First-principles data

- Na4Lu4Se5S3 [#8]: hybrid DFT (HSE06) formation energy referenced to the R-3m phases of NaLuSe2 and NaLuS2 8.784 meV per atom
- NaLuSeS [#10]: WC (remark: doubtful: it includes the strain energy of another functional's geometry) formation energy referenced to the R-3m phases of NaLuSe2 and NaLuS2 11.36 meV per atom